β-Si3N4(0001) with respective NH2 and NH surface densities of 6.0 and 6.0 nm⁻², reaction N-H* + SiH2(NMe2)2 → N-SiH2(NMe2)* + HNMe2 (first ligand exchange), 1.50 nm² cell / RPBE//r2SCAN+rVV10 (remark: not checked against measurements) / adsorption energy before reaction (negative if bound) 0.46 eV / reaction energy (from the separated reactants to the separated products) 0.05 eV / reaction energy (from the separated reactants to the separated products, at the best site found) 0.06 eV / reaction energy (from the separated reactants to the adsorbed products, before desorption) 0.30 eV / desorption energy of the gaseous product -0.25 eV
aqueous-phase ligand exchange equilibrium [Cr(NH2OH)(H2O)5]³⁺ + NH2OH ⇄ [Cr(NH2OH)2(H2O)4]³⁺ + H2O, ligand, in any protonation state: hydroxylamine / ωB97M-V/SMD//B3LYP-D4 with no outer waters (remark: this method missed its lab check; the method's mean absolute error on like measurements is 9.3 log units) / log10 of the binding constant at 25 °C 6.7 / standard Gibbs energy of reaction at 25 °C -38.4 kJ/mol
Si0.5Ge0.5(100)-(2×1), with one Cl on each dimer atom, etch step (*Ge)(*Si)SiCl2 + HCl(g) → (*Ge)SiCl3 + *SiH (HCl breaking the Si-Si back bond; once the site has reacted with 1 HCl), 1.22 nm² cell / HSE06-D3(BJ)//r2SCAN+rVV10 with a ωB97M-V cluster correction (remark: r2SCAN+rVV10 missed its lab check on barriers; includes the strain of a crowded layer; one random arrangement of the alloy; other bonds change too) / activation barrier (from the adsorbed state) 2.05 eV / transition-state energy (relative to the separated reactants) 1.88 eV / reverse barrier 2.69 eV / overall barrier (largest rise from any state to a later one) 2.05 eV
SiH2Cl2 on SH/H-terminated Ge(100)-(2×1), one of each per dimer, with the SH groups all on one side of the dimer row, coverage 0.78 per nm², intact / r2SCAN+rVV10 / net Bader charge on the adsorbate -0.04 e / vacuum level shift on adsorption 0.19 eV
ZrSi2 in Cmcm, Li on Si's site, the lowest of the inequivalent sites / RPBE on r2SCAN geometries (remark: not checked against measurements) / solution energy (against bulk Li and bulk Si) 0.32 eV
InGaZnO4 in a low-density amorphous state at 5.53 g/cm³, In atom (neighbours O at 2.07, 2.13, 2.13, 2.14 and 2.20 Å; nearest metal In at 3.21 Å; 2.72 Å from the defect) at an O vacancy with one H 2.6 Å away (charge 0; as H on metal; the missing O was bonded to 4 In; the metals nearest to the vacant site are In at 2.1 Å, In at 2.2 Å, In at 2.6 Å, In at 2.7 Å and Ga at 3.6 Å) / LAK on r2SCAN geometries (remark: not checked against measurements; a learned potential made the glass; the isotropic part lacks core polarization; this form is never the stable one in HSE06) / isotropic ¹¹⁵In hyperfine coupling -17.2 MHz / principal ¹¹⁵In hyperfine value (smallest in size) -16.6 MHz / principal ¹¹⁵In hyperfine value (middle in size) -17.2 MHz / principal ¹¹⁵In hyperfine value (largest in size) -17.8 MHz
antiferrodistortive strontium titanium trioxide, cobalt incorporated on the titanium sublattice (CoTi), charge -1, spin 2, about C1 symmetry, nucleus: Ti with 6 O at 1.84 to 2.04 Å, 3.87 Å from the atom with the most spin, mean of 3 alike / r2SCAN on HSE06 geometries (remark: not checked against measurements; the ground state is unsure; some of the distortion may be the host's own) / quadrupole coupling eQVzz/h of ⁴⁷Ti -10.4 MHz
Aurivillius-phase strontium bismuth tantalum oxide in No. 36, iron incorporated on the bismuth sublattice (FeBi) / r2SCAN (remark: this charge state isn't settled) / distance from the Fe atom to its nearest neighbour, O (charge +5) 1.73 Å / displacement of the Fe atom from the lattice site (charge +5) 0.74 Å / distance from the Fe atom to its nearest neighbour, O (charge +4) 1.78 Å / displacement of the Fe atom from the lattice site (charge +4) 0.67 Å / distance from the Fe atom to its nearest neighbour, O (charge 0) 1.87 Å / displacement of the Fe atom from the lattice site (charge 0) 0.54 Å
perovskite KTaO3:Nb (6 Nb_Ta per 8 f.u.), one quasi-random cell, stress-free, space group Cm, pseudocubic axes a ≤ b ≤ c / r2SCAN+rVV10 (remark: not checked against measurements; the cell is polar, so this may be a frozen ferroelectric's response; one mode may be slightly unstable; the soft mode is very sensitive to the pseudopotentials; includes local shifts around the defects) / ionic polarization from formal charges 20.5 μC/cm²
a bilayer of GaSe-type GaInS2 (S-In-Ga-S from the bottom) on PtSe2 midway between AbC AccA and AbC BaaB stacking, sites lettered from the bottom, anions in capitals, strained to a common lattice / optB86b-vdW (remark: not checked against measurements) / electrostatic potential step (vacuum above minus below) 369.6 mV
(101) surface of α-cristobalite SiO2 with a single-silanol density of 4.9 nm⁻², C atom (in C8H24GeO2SbSi2; bonded to 3 H and O; one of 2 alike) of the adsorbed product of the step O-Ge(OMe)3* + Sb(SiMe3)3 → O-Ge(OMe)2(Sb(SiMe3)2)* + SiMe3(OMe) (earlier: Ge(OMe)4 binds at O-H and loses OMe as MeOH), coverage 0.61 per nm² / r2SCAN on r2SCAN+rVV10 geometries (remark: the product may have lower forms; less sure, as electrons probably drifted into a level that the hole pulls down) / Bader charge of C (with the core hole, counting its charge) -0.55 e / adsorbate's gain of Bader electrons with the core hole (which overstates the charge transfer) 0.08
reaction SiOCH(CH3)2* → CH3CH(CH3)O* + Si* on Si/Ti-terminated C54-TiSi2(131) (axes a < b < c) / optB88-vdW//rev-vdW-DF2 (remark: the same calculation in rev-vdW-DF2 missed its lab check) / activation barrier from the adsorbed reactant 0.11 eV
monoclinic P21/c Hf0.5Zr0.5O2 with 3.12% cation-site Zn doping and 1.56% of O sites vacant for charge compensation, clamped to the polar phase's (001) plane at +2% biaxial strain, in its own lowest orientation, one quasi-random Zr16Hf15ZnO63 cell / r2SCAN (remark: not checked against measurements) / energy relative to the polar Pca21 film -84.9 meV per formula unit
Ga_Si substitutional defect near the SiO2/Al0.25Ga0.75N interface, polar-face model, 1.8 Å into the amorphous SiO2 from interface 1, the metal face, (0001), of Al0.25Ga0.75N against SiO2, at a site bonded to 4 O / HISS (remark: one site in one model; involves a charge at which the stack's own anions bond to each other; the same calculation in HSE06 missed its lab check) / transition level above valence band of Al0.25Ga0.75N (+1/0) 1.13 eV
bare Rh(111), band of the bend of CH bonded to two C and Rh (mixed with the C-C stretch of CH bonded to two C and Rh; the 4th highest in wavenumber of 6 such; one mode per cell) at the reacting site after the step RuCp2 → Ru(C5H5)* + C5H5*, 1.0 nm² cell / PBEsol (remark: such values missed their lab check in r2SCAN+rVV10; the product may have lower forms) / harmonic wavenumber 937 cm-1
MgZnSe2 in P-4m2, P on Mg's site, an ordered alloy / DD-RSH-CAM / emission width at 300 K (hole capture at charge 0) 0.53 eV
pristine amorphous Al2O3 surface, ligand transfer O* + COCl2 → O-COCl* + Cl*, which hands Cl to a top Al atom (originally bonded to 3 O), 1.11 nm² cell / HSE06-D3(BJ)//r2SCAN+rVV10 (remark: not checked against measurements; a higher saddle may lie on the way; one patch of a glass that a learned potential made; the ligand ends on another atom; the saddle covers only a later part of the step) / activation barrier (from the adsorbed state) 0.61 eV / transition-state energy (relative to the separated reactants) -1.04 eV
hafnium zirconate in No. 7, zinc incorporated on the hafnium sublattice (ZnHf), net spin 1 μB at charge -1 and 0 μB at charge -2 / HSE06 (remark: one charge is never the lowest (negative U); the carrier changes its orbital on the way; the host also self-traps holes; from an extrapolated curve; such barriers missed their lab check, and real ones can be far lower) / classical capture barrier from the configuration-coordinate curves (hole capture at charge -2) 0.00 eV
ZrN (100) surface, bare before adsorption, with 19.1 × 10¹⁴ F atoms/cm² adsorbed, 0.84 nm² cell / rev-vdW-DF2//r2SCAN+rVV10 (remark: a rebuilt layer, which a real surface needn't reach; the slab may be too thin) / work function 6.75 eV / change in work function from the unmodified surface 4.03 eV
zinc-blende gallium monoarsenide in No. 216, defect pair of carbon incorporated on the arsenic sublattice and a vacancy on the arsenic sublattice (CAs–VAs), charge +1, spin 1/2, about Cs symmetry, nucleus: C with 4 Ga at 1.98 to 2.08 Å, part of the defect, 6.28 Å from the atom with the most spin / r2SCAN on HSE06 geometries (remark: this charge is never the stable one; in a test radical the isotropic part was over 25% off the all-electron value) / isotropic ¹³C hyperfine coupling a 1.86 MHz / axial ¹³C hyperfine coupling b (A∥ = a + 2b) 0.32 MHz
bare Cu(111), C atom (in C11H10Co2O5; bonded to O and Co, and to Cu of the surface; C-O 1.17 Å, C-Co 1.84 Å, C-surface Cu 2.05 Å; one of 2 alike) of the adsorbed product of the step CCTBA → CO* + C11H10Co2O5* (CCTBA dissociates at its Co-C bond), coverage 1.14 per nm² / RPBE ΔSCF on r2SCAN+rVV10 geometries (remark: not checked against measurements; the product may have lower forms) / core-level C 1s binding-energy shift (relative to C bonded to O and Co in gaseous CCTBA, a mean over 6 such atoms, after adding the adsorbate-free surface's work function) -2.35 eV
2H-aluminium nitride, molybdenum incorporated on the aluminum sublattice (MoAl), charge +1, spin 1, about C3v symmetry, nucleus: N with 4 Al at 1.87 to 1.90 Å, 4.27 Å from the atom with the most spin, mean of 6 alike / HSE06 / isotropic ¹⁴N hyperfine coupling a 0.37 MHz / axial ¹⁴N hyperfine coupling b (A∥ = a + 2b) 0.10 MHz / quadrupole coupling eQVzz/h of ¹⁴N -0.07 MHz / net spin on the atom (in its Voronoi cell) 0.002 electrons / net p spin on the atom (in its PAW sphere) 0.001 electrons
Ti2AlC in P63/mmc, Hf on Ti's site / r2SCAN (remark: not checked against measurements) / solution energy (against bulk Hf and bulk Ti) 0.28 eV
amorphous phase of In-Ga-Zn-O with 4:1:1 cation stoichiometry, O atom (neighbours Ga at 1.92 Å (which has 4 O), In at 2.13 Å (6 O), In at 2.30 Å (6 O), In at 2.34 Å (6 O)), defect-free, quenched sample 6, 1 eV broadening, energy scale calibrated to ZnO's measured peak / r2SCAN with half a core hole (remark: such values missed their lab check; a learned potential made the glass) / onset of the O K-edge absorption (where the cross-section reaches 0.25 Mb) 531.87 eV / centroid of the O K-edge absorption (over 528 to 548 eV) 538.54 eV / peak energy of the O K-edge absorption (1st of 2 peaks) 533.9 eV / peak energy of the O K-edge absorption (2nd of 2 peaks) 538.7 eV
reaction N2H4* → 2 NH2* on Ru(10-15) precovered with 1.2 dmpd per nm², 1.69 nm² cell, dmpd: 2,4-dimethylpentadienyl / harmonic transition-state theory on rev-vdW-DF2 (remark: this method missed its lab check on clean surfaces' barriers; any barrier to entering the layer is left out) / log10 of the reaction probability per collision from the gas (300 °C, if the layer doesn't block it) 0.0
OH adsorbed on a free monolayer of MoSe2, coverage 0.66 per nm², reacted: split into O (on Mo) and SeH (with Se from the surface, unbound), 1 O-H bond opened / RPBE-D3//r2SCAN+rVV10 (remark: not checked against measurements; other products may be lower) / reactive adsorption energy from the gas (negative if exothermic) -0.80 eV
interstitial H near the interface of HfO2/SiO2 on Si(001), 2.0 Å into the amorphous HfO2 from interface 3, the second interface of SiO2 with HfO2, bonded to 1 O at charge +1, bonded to 2 Hf at charge -1 / TASK (remark: one site in one model; one charge is only metastable; its depth differs with its charge; the same calculation in HSE06 missed its lab check) / transition level above valence band of Si (+1/-1) -0.02 eV
Zr-N cleavage by F⁻(aq) in ZrF3-NHZr(OH)3 (oxidized Zr nitride surface, cluster model), 3 further explicit waters, etchant at 1 mol/L, a path on which the metal first binds the new group / ωB97M-V/SMD//B3LYP-D4 (remark: this method missed its lab check; the change with temperature is unreliable; the metal has fewer neighbors than in many solids, so may react far more easily than its film; the metal may hold too few waters; ωB97M-V's barriers on metals are below measured ones; forms with a further bridge, which can be much lower, were left out) / Gibbs energy barrier at 80 °C (largest rise from the reactants or any minimum reached first) 77.4 kJ/mol / log10 of the Eyring rate per bond in s⁻¹ (80 °C, 1 mol/L of etchant) 1.4
4H-carborundum in No. 186, defect pair of chlorine incorporated on the carbon sublattice and titanium incorporated on the silicon sublattice (ClC–TiSi), 4H polytype, charge +2, spin 1/2, on the quasi-cubic site of C and the quasi-cubic site of Si, about Cs symmetry, nucleus: Ti with 4 C at 1.96 to 2.34 Å, 1 Cl at 2.42 Å and 1 Si at 2.62 Å, part of the defect and with the most spin / r2SCAN on HSE06 geometries / net spin on the atom (in its Voronoi cell) 0.681 electrons
gas-phase NbH2F3 + SiH4 ligand-exchange product complex before dissociation into NbH3F2 and SiH3F, singlet / PW6B95-D3(BJ)//ωB97X-D3(BJ) (remark: not checked against measurements) / enthalpy at 298 K relative to the separated reactants -26.0 kJ/mol
reactant complex of the gas-phase abstraction Cu(P(CH3)3)Cp + OH → Cu(P(CH2)(CH3)2)Cp + H2O, doublet / ωB97X-D3(BJ) / C-H distance (bond that the reaction breaks) 1.10 Å / C-H Mayer bond order (bond that the reaction breaks) 0.93 / O-H distance (bond that the reaction forms) 2.59 Å / O-H Mayer bond order (bond that the reaction forms) 0.00
2H-WSe2 (P63/mmc) with Br on 2.08% of the Se sites (6.7×10²⁰ cm⁻³), bulk layered crystal, periodic array of neutral dopants, at the undoped r2SCAN+rVV10 lattice, no spin-orbit coupling / LAK on r2SCAN+rVV10 geometries (remark: the same calculation in HSE06 missed its lab check) / optical effective mass along c (undoped host with as many electrons in rigid bands) 0.529 m_e / optical effective mass perpendicular to c (undoped host with as many electrons in rigid bands) 0.589 m_e